1. Sc$_2$ZnAl$_3$ (R-3m), (0001)-plane biaxial strain: +1.5%, cell clamped out of plane: AM05 electronic density of states near the Fermi level (within about 0.2 eV) 0.739 states/eV per atom, total energy per atom referenced to zero strain 5.377 meV per atom, mean in-plane normal stress in the tension-positive convention 3.280 GPa
2. Ta3In (P4/mmm): DFT (r2SCAN) c-axis resistivity–mean free path product 25.51 10⁻¹⁶ Ω m²